{"formula": "gaseous RhH2F", "case": "name: fluorodihydridorhodium", "xc": "binary-encounter-Bethe (BEB) theory on Hartree-Fock orbitals with an ωB97M-V threshold", "remark": "not checked against measurements; Hartree-Fock's electronic state may differ from DFT's; a species has a lower, rearranged form", "σ_ion (total, electron impact, 100 eV) [Å²]": 7.01, "σ_ion (total, electron impact, 200 eV) [Å²]": 6.04, "σ_ion (total, electron impact, 500 eV) [Å²]": 3.82, "σ_ion (total, electron impact, 1000 eV) [Å²]": 2.39}
{"formula": "gaseous ZrCl(OMe)3", "case": "name: chlorotrimethoxozirconium", "xc": "binary-encounter-Bethe (BEB) theory on Hartree-Fock orbitals with an ωB97M-V threshold", "remark": "not checked against measurements; Hartree-Fock's electronic state may differ from DFT's", "σ_ion (total, electron impact, 100 eV) [Å²]": 19.5, "σ_ion (total, electron impact, 200 eV) [Å²]": 16.0, "σ_ion (total, electron impact, 500 eV) [Å²]": 9.62, "σ_ion (total, electron impact, 1000 eV) [Å²]": 5.89}
{"formula": "gaseous SiF4(NHMe2)", "case": "name: (dimethylamine)tetrafluorosilicon", "xc": "binary-encounter-Bethe (BEB) theory on Hartree-Fock orbitals with an ωB97M-V threshold", "remark": "not checked against measurements", "σ_ion (total, electron impact, 100 eV) [Å²]": 12.7, "σ_ion (total, electron impact, 200 eV) [Å²]": 11.3, "σ_ion (total, electron impact, 500 eV) [Å²]": 7.20, "σ_ion (total, electron impact, 1000 eV) [Å²]": 4.52}
{"formula": "gaseous ZrCl4(NH3)", "case": "name: amminetetrachlorozirconium", "xc": "binary-encounter-Bethe (BEB) theory on Hartree-Fock orbitals with an ωB97M-V threshold", "remark": "not checked against measurements; Hartree-Fock's electronic state may differ from DFT's", "σ_ion (total, electron impact, 100 eV) [Å²]": 18.1, "σ_ion (total, electron impact, 200 eV) [Å²]": 14.2, "σ_ion (total, electron impact, 500 eV) [Å²]": 8.23, "σ_ion (total, electron impact, 1000 eV) [Å²]": 4.97}
{"formula": "gaseous GaCl2(NH2)", "case": "name: amidodichlorogallium", "xc": "binary-encounter-Bethe (BEB) theory on Hartree-Fock orbitals with an ωB97M-V threshold", "remark": "not checked against measurements", "σ_ion (total, electron impact, 100 eV) [Å²]": 10.8, "σ_ion (total, electron impact, 200 eV) [Å²]": 8.70, "σ_ion (total, electron impact, 500 eV) [Å²]": 5.28, "σ_ion (total, electron impact, 1000 eV) [Å²]": 3.28}
{"formula": "gaseous NbCl4(NCO)", "case": "name: tetrachloro(isocyanato)niobium", "xc": "binary-encounter-Bethe (BEB) theory on Hartree-Fock orbitals with an ωB97M-V threshold", "remark": "not checked against measurements; Hartree-Fock's electronic state may differ from DFT's", "σ_ion (total, electron impact, 100 eV) [Å²]": 18.7, "σ_ion (total, electron impact, 200 eV) [Å²]": 15.0, "σ_ion (total, electron impact, 500 eV) [Å²]": 8.92, "σ_ion (total, electron impact, 1000 eV) [Å²]": 5.43}
{"formula": "gaseous TiOBr2", "case": "name: dibromooxotitanium", "xc": "binary-encounter-Bethe (BEB) theory on Hartree-Fock orbitals with an ωB97M-V threshold", "remark": "not checked against measurements; Hartree-Fock's electronic state may differ from DFT's", "σ_ion (total, electron impact, 100 eV) [Å²]": 11.3, "σ_ion (total, electron impact, 200 eV) [Å²]": 8.87, "σ_ion (total, electron impact, 500 eV) [Å²]": 5.20, "σ_ion (total, electron impact, 1000 eV) [Å²]": 3.15}
{"formula": "gaseous MnO(OH)2", "case": "name: dihydroxooxomanganese", "xc": "binary-encounter-Bethe (BEB) theory on Hartree-Fock orbitals with an ωB97M-V threshold", "remark": "not checked against measurements; its ionization threshold is unsure; Hartree-Fock's electronic state may differ from DFT's", "σ_ion (total, electron impact, 100 eV) [Å²]": 7.40, "σ_ion (total, electron impact, 200 eV) [Å²]": 6.66, "σ_ion (total, electron impact, 500 eV) [Å²]": 4.36, "σ_ion (total, electron impact, 1000 eV) [Å²]": 2.77}
{"formula": "gaseous VF3", "case": "name: vanadium trifluoride", "xc": "binary-encounter-Bethe (BEB) theory on Hartree-Fock orbitals with an ωB97M-V threshold", "remark": "not checked against measurements; Hartree-Fock's electronic state may differ from DFT's", "σ_ion (total, electron impact, 100 eV) [Å²]": 5.69, "σ_ion (total, electron impact, 200 eV) [Å²]": 5.42, "σ_ion (total, electron impact, 500 eV) [Å²]": 3.70, "σ_ion (total, electron impact, 1000 eV) [Å²]": 2.39}
{"formula": "gaseous TaF5(AsH3)", "case": "name: (arsine)pentafluorotantalum", "xc": "binary-encounter-Bethe (BEB) theory on Hartree-Fock orbitals with an ωB97M-V threshold", "remark": "not checked against measurements; Hartree-Fock's electronic state may differ from DFT's", "σ_ion (total, electron impact, 100 eV) [Å²]": 11.7, "σ_ion (total, electron impact, 200 eV) [Å²]": 10.5, "σ_ion (total, electron impact, 500 eV) [Å²]": 6.78, "σ_ion (total, electron impact, 1000 eV) [Å²]": 4.29}
{"formula": "gaseous SiHCl2I", "case": "name: dichloroiodosilane", "xc": "binary-encounter-Bethe (BEB) theory on Hartree-Fock orbitals with an ωB97M-V threshold", "remark": "not checked against measurements", "σ_ion (total, electron impact, 100 eV) [Å²]": 13.2, "σ_ion (total, electron impact, 200 eV) [Å²]": 9.94, "σ_ion (total, electron impact, 500 eV) [Å²]": 5.57, "σ_ion (total, electron impact, 1000 eV) [Å²]": 3.31}
{"formula": "gaseous NiOF", "case": "name: fluorooxonickel", "xc": "binary-encounter-Bethe (BEB) theory on Hartree-Fock orbitals with an ωB97M-V threshold", "remark": "not checked against measurements; its ionization threshold is unsure; Hartree-Fock's electronic state may differ from DFT's", "σ_ion (total, electron impact, 100 eV) [Å²]": 4.83, "σ_ion (total, electron impact, 200 eV) [Å²]": 4.62, "σ_ion (total, electron impact, 500 eV) [Å²]": 3.24, "σ_ion (total, electron impact, 1000 eV) [Å²]": 2.13}
{"formula": "gaseous GeH3(OMe)", "case": "name: methoxygermane", "xc": "binary-encounter-Bethe (BEB) theory on Hartree-Fock orbitals with an ωB97M-V threshold", "remark": "not checked against measurements", "σ_ion (total, electron impact, 100 eV) [Å²]": 8.38, "σ_ion (total, electron impact, 200 eV) [Å²]": 6.65, "σ_ion (total, electron impact, 500 eV) [Å²]": 3.90, "σ_ion (total, electron impact, 1000 eV) [Å²]": 2.36}
{"formula": "gaseous SO2I2", "case": "name: diiododioxosulfur", "xc": "binary-encounter-Bethe (BEB) theory on Hartree-Fock orbitals with an ωB97M-V threshold", "remark": "not checked against measurements", "σ_ion (total, electron impact, 100 eV) [Å²]": 13.3, "σ_ion (total, electron impact, 200 eV) [Å²]": 10.4, "σ_ion (total, electron impact, 500 eV) [Å²]": 6.07, "σ_ion (total, electron impact, 1000 eV) [Å²]": 3.66}
{"formula": "gaseous ZnMe(OAc)", "case": "name: (acetato)(methyl)zinc", "xc": "binary-encounter-Bethe (BEB) theory on Hartree-Fock orbitals with an ωB97M-V threshold", "remark": "not checked against measurements", "σ_ion (total, electron impact, 100 eV) [Å²]": 12.1, "σ_ion (total, electron impact, 200 eV) [Å²]": 10.4, "σ_ion (total, electron impact, 500 eV) [Å²]": 6.60, "σ_ion (total, electron impact, 1000 eV) [Å²]": 4.18}
{"formula": "gaseous RhHF2", "case": "name: difluorohydridorhodium", "xc": "binary-encounter-Bethe (BEB) theory on Hartree-Fock orbitals with an ωB97M-V threshold", "remark": "not checked against measurements; Hartree-Fock's electronic state may differ from DFT's", "σ_ion (total, electron impact, 100 eV) [Å²]": 6.52, "σ_ion (total, electron impact, 200 eV) [Å²]": 5.94, "σ_ion (total, electron impact, 500 eV) [Å²]": 3.91, "σ_ion (total, electron impact, 1000 eV) [Å²]": 2.49}
{"formula": "gaseous Ga(OSiH3)", "case": "name: (siloxo)gallium", "xc": "binary-encounter-Bethe (BEB) theory on Hartree-Fock orbitals with an ωB97M-V threshold", "remark": "not checked against measurements", "σ_ion (total, electron impact, 100 eV) [Å²]": 8.06, "σ_ion (total, electron impact, 200 eV) [Å²]": 6.52, "σ_ion (total, electron impact, 500 eV) [Å²]": 4.00, "σ_ion (total, electron impact, 1000 eV) [Å²]": 2.51}
{"formula": "gaseous ZnCl(OMe)", "case": "name: chloro(methoxo)zinc", "xc": "binary-encounter-Bethe (BEB) theory on Hartree-Fock orbitals with an ωB97M-V threshold", "remark": "not checked against measurements", "σ_ion (total, electron impact, 100 eV) [Å²]": 9.89, "σ_ion (total, electron impact, 200 eV) [Å²]": 8.30, "σ_ion (total, electron impact, 500 eV) [Å²]": 5.23, "σ_ion (total, electron impact, 1000 eV) [Å²]": 3.30}
{"formula": "gaseous P(CF3)", "case": "name: (trifluoromethyl)phosphorus", "xc": "binary-encounter-Bethe (BEB) theory on Hartree-Fock orbitals with an ωB97M-V threshold", "remark": "not checked against measurements", "σ_ion (total, electron impact, 100 eV) [Å²]": 7.19, "σ_ion (total, electron impact, 200 eV) [Å²]": 6.27, "σ_ion (total, electron impact, 500 eV) [Å²]": 4.01, "σ_ion (total, electron impact, 1000 eV) [Å²]": 2.52}
{"formula": "gaseous GaEtCl2", "case": "name: dichloro(ethyl)gallium", "xc": "binary-encounter-Bethe (BEB) theory on Hartree-Fock orbitals with an ωB97M-V threshold", "remark": "not checked against measurements", "σ_ion (total, electron impact, 100 eV) [Å²]": 13.7, "σ_ion (total, electron impact, 200 eV) [Å²]": 10.9, "σ_ion (total, electron impact, 500 eV) [Å²]": 6.51, "σ_ion (total, electron impact, 1000 eV) [Å²]": 4.01}
{"formula": "gaseous TeO2Cl", "case": "name: chlorodioxotellurium", "xc": "binary-encounter-Bethe (BEB) theory on Hartree-Fock orbitals with an ωB97M-V threshold", "remark": "not checked against measurements", "σ_ion (total, electron impact, 100 eV) [Å²]": 9.03, "σ_ion (total, electron impact, 200 eV) [Å²]": 7.39, "σ_ion (total, electron impact, 500 eV) [Å²]": 4.43, "σ_ion (total, electron impact, 1000 eV) [Å²]": 2.71}
{"formula": "gaseous Mo(CF3)Cl5", "case": "name: pentachloro(trifluoromethyl)molybdenum", "xc": "binary-encounter-Bethe (BEB) theory on Hartree-Fock orbitals with an ωB97M-V threshold", "remark": "not checked against measurements; Hartree-Fock's electronic state may differ from DFT's", "σ_ion (total, electron impact, 100 eV) [Å²]": 21.6, "σ_ion (total, electron impact, 200 eV) [Å²]": 17.8, "σ_ion (total, electron impact, 500 eV) [Å²]": 10.8, "σ_ion (total, electron impact, 1000 eV) [Å²]": 6.64}
{"formula": "gaseous CrBr4", "case": "name: chromium tetrabromide", "xc": "binary-encounter-Bethe (BEB) theory on Hartree-Fock orbitals with an ωB97M-V threshold", "remark": "not checked against measurements; its ionization threshold is unsure; Hartree-Fock's electronic state may differ from DFT's", "σ_ion (total, electron impact, 100 eV) [Å²]": 16.8, "σ_ion (total, electron impact, 200 eV) [Å²]": 12.9, "σ_ion (total, electron impact, 500 eV) [Å²]": 7.43, "σ_ion (total, electron impact, 1000 eV) [Å²]": 4.47}
{"formula": "gaseous ZnHCl", "case": "name: chlorohydridozinc", "xc": "binary-encounter-Bethe (BEB) theory on Hartree-Fock orbitals with an ωB97M-V threshold", "remark": "not checked against measurements", "σ_ion (total, electron impact, 100 eV) [Å²]": 6.35, "σ_ion (total, electron impact, 200 eV) [Å²]": 5.18, "σ_ion (total, electron impact, 500 eV) [Å²]": 3.25, "σ_ion (total, electron impact, 1000 eV) [Å²]": 2.07}
{"formula": "gaseous BMeBr2", "case": "name: dibromo(methyl)borane", "xc": "binary-encounter-Bethe (BEB) theory on Hartree-Fock orbitals with an ωB97M-V threshold", "remark": "not checked against measurements", "σ_ion (total, electron impact, 100 eV) [Å²]": 11.6, "σ_ion (total, electron impact, 200 eV) [Å²]": 8.81, "σ_ion (total, electron impact, 500 eV) [Å²]": 5.00, "σ_ion (total, electron impact, 1000 eV) [Å²]": 2.99}
{"formula": "gaseous Se(CF3)2", "case": "name: bis(trifluoromethyl)selenium", "xc": "binary-encounter-Bethe (BEB) theory on Hartree-Fock orbitals with an ωB97M-V threshold", "remark": "not checked against measurements", "σ_ion (total, electron impact, 100 eV) [Å²]": 11.2, "σ_ion (total, electron impact, 200 eV) [Å²]": 10.2, "σ_ion (total, electron impact, 500 eV) [Å²]": 6.69, "σ_ion (total, electron impact, 1000 eV) [Å²]": 4.26}
{"formula": "gaseous C6F12O", "case": "name: perfluoro(2-methyl-3-pentanone)", "xc": "binary-encounter-Bethe (BEB) theory on Hartree-Fock orbitals with an ωB97M-V threshold", "remark": "not checked against measurements", "σ_ion (total, electron impact, 100 eV) [Å²]": 18.8, "σ_ion (total, electron impact, 200 eV) [Å²]": 18.1, "σ_ion (total, electron impact, 500 eV) [Å²]": 12.3, "σ_ion (total, electron impact, 1000 eV) [Å²]": 7.96}
{"formula": "gaseous BiF4", "case": "name: bismuth tetrafluoride", "xc": "binary-encounter-Bethe (BEB) theory on Hartree-Fock orbitals with an ωB97M-V threshold", "remark": "not checked against measurements; its ionization threshold is unsure", "σ_ion (total, electron impact, 100 eV) [Å²]": 6.80, "σ_ion (total, electron impact, 200 eV) [Å²]": 6.29, "σ_ion (total, electron impact, 500 eV) [Å²]": 4.18, "σ_ion (total, electron impact, 1000 eV) [Å²]": 2.67}
{"formula": "gaseous SbO2", "case": "name: antimony dioxide", "xc": "binary-encounter-Bethe (BEB) theory on Hartree-Fock orbitals with an ωB97M-V threshold", "remark": "not checked against measurements", "σ_ion (total, electron impact, 100 eV) [Å²]": 5.96, "σ_ion (total, electron impact, 200 eV) [Å²]": 4.91, "σ_ion (total, electron impact, 500 eV) [Å²]": 2.98, "σ_ion (total, electron impact, 1000 eV) [Å²]": 1.83}
{"formula": "gaseous ScOCl", "case": "name: chlorooxoscandium", "xc": "binary-encounter-Bethe (BEB) theory on Hartree-Fock orbitals with an ωB97M-V threshold", "remark": "not checked against measurements; Hartree-Fock's electronic state may differ from DFT's", "σ_ion (total, electron impact, 100 eV) [Å²]": 8.37, "σ_ion (total, electron impact, 200 eV) [Å²]": 6.75, "σ_ion (total, electron impact, 500 eV) [Å²]": 4.03, "σ_ion (total, electron impact, 1000 eV) [Å²]": 2.46}
{"formula": "gaseous IrF2Cl", "case": "name: chlorodifluoroiridium", "xc": "binary-encounter-Bethe (BEB) theory on Hartree-Fock orbitals with an ωB97M-V threshold", "remark": "not checked against measurements; Hartree-Fock's electronic state may differ from DFT's", "σ_ion (total, electron impact, 100 eV) [Å²]": 9.15, "σ_ion (total, electron impact, 200 eV) [Å²]": 7.89, "σ_ion (total, electron impact, 500 eV) [Å²]": 4.98, "σ_ion (total, electron impact, 1000 eV) [Å²]": 3.11}
{"formula": "gaseous MoFCl5", "case": "name: pentachlorofluoromolybdenum", "xc": "binary-encounter-Bethe (BEB) theory on Hartree-Fock orbitals with an ωB97M-V threshold", "remark": "not checked against measurements; Hartree-Fock's electronic state may differ from DFT's", "σ_ion (total, electron impact, 100 eV) [Å²]": 18.4, "σ_ion (total, electron impact, 200 eV) [Å²]": 14.8, "σ_ion (total, electron impact, 500 eV) [Å²]": 8.75, "σ_ion (total, electron impact, 1000 eV) [Å²]": 5.33}